Q: What does binary-encounter-Bethe (BEB) theory on G0W0 levels//ωB97X-D3(BJ) give for gaseous SiHFBr (name: bromofluorosilyl radical) (remark: not checked against measurements)?
A: The electron-impact ionization rate coefficient (Maxwellian electrons, kT = 2 eV) is 2.3e-16 m³/s, the electron-impact ionization rate coefficient (Maxwellian electrons, kT = 3 eV) is 1.9e-15 m³/s, the electron-impact ionization rate coefficient (Maxwellian electrons, kT = 5 eV) is 1.2e-14 m³/s and the electron-impact ionization rate coefficient (Maxwellian electrons, kT = 10 eV) is 6.2e-14 m³/s.

Task: estimate the r2SCAN on PBEsol geometries result for randomly placed interstitial H atoms in Al3Sc (space group Pm-3m) (5.8 per 100 lattice sites, begun on the site that a learned potential chose) (remark: the interstitials may not be on their most stable site).
Answer: change in energy per interstitial (if begun instead on the site that a DFT search chose) 0.02 eV

Task: estimate the HSE06 result for the oxygen vacancy near the interface between Al2O3 and As-terminated In0.5Ga0.5As(001) (3.0 Å into the amorphous Al2O3 from interface 2, the lower As-terminated (001) face of In0.5Ga0.5As against Al2O3, at a site bonded to 3 Al) (remark: one site in one model).
Answer: net spin moment (charge state 0) 0.00 μB and shortest distance across the vacancy, Al-Al (charge state 0) 2.73 Å

Q: What does r2SCAN+rVV10 give for the reaction Si-C + HBr → Si-Br + H-C of one molecule with one Si-C bond in amorphous SiOCN with 11% H (modelled as Si40O40N18C10H14) (at one 2.03 Å bond picked for a low transition state, with the attacked Si bonded to 1 O, 1 N and 2 C, and the leaving C to 4 Si at angles of 99°, 115° and 116° to the bond, with the molecule beside it, before it reacts) (remark: the glass is a bond-switching model)?
A: The distance from the attacked Si to the leaving C is 2.02 Å, the distance from the attacked Si to the molecule's Br is 3.94 Å, the distance from the molecule's Br to the transferred H is 1.45 Å and the distance from the leaving C to the transferred H is 3.66 Å.

Q: What does PBEsol ΔSCF on r2SCAN+rVV10 geometries give for a surface Hf atom (bonded to 5 O, and to N of the adsorbate; 0.9 Å below the adsorbate-free surface's top heavy atom) beside intact adsorbed N2 on pristine (001) facet of m-HfO2 (coverage 0.95 × 10¹⁴ cm⁻²) (remark: its lab check passed, but had no case like this; the surface is metastable, as it has a lower form; its calibration, in a metal, may not carry over; less sure for a transition metal in a compound)?
A: The core-level Hf 4f7/2 binding energy (from the vacuum level of the adsorbate-free surface, calibrated to one measured line) is 21.88 eV.

Q: What does RPBE//r2SCAN+rVV10 give for the removal of one surface atom as AlF3(g) on AlN(10-10), with one F on each top Al and one H on each top N, after replacing 1.1 N per nm² by 3 F each (0.93 nm² cell) (remark: not checked against measurements; a rebuilt layer, which a real surface needn't reach; an upper bound)?
A: The removal energy (at the easiest site found, with any ligands taken from the surface) is 0.83 eV.

Q: What does r2SCAN+rVV10 give for an initially clean TiO2-ended tetragonal SrTiO3(001) slab in which 2.5 O nm⁻² have each been replaced by 2 Cl (A = 1.21 nm² per surface cell)?
A: The shift of the vacuum level from the unmodified surface (against the potential deep in the slab) is 1.70 eV.

Task: estimate the PBE0-D3(BJ) on r2SCAN+rVV10 geometries result for one H2 molecule in HfAl2O5 glass (energetically preferred site in one glass model, centered 2.3 Å from the nearest atom of the unperturbed network, closest approach H–O at 2.27 Å) (remark: not checked against measurements; a learned potential made the glass; for the intact gas, which may also react with the glass).
Answer: solution energy (from the free gas, negative if bound) 0.19 eV